r2SCAN+SOC gives neutral antisite Ag on the In sublattice in InAgAuCa [F-43m, #216] (32-atom host supercell) a density of electronic states g(E) within roughly 0.4 eV on either side of the Fermi level of 0.363 states/eV per atom.
hybrid DFT (HSE06) predicts that Zn2Pd8P [P4/mmm, #123] has a density of electronic states g(E) within roughly 0.4 eV on either side of the Fermi level of 0.418 states/eV per atom.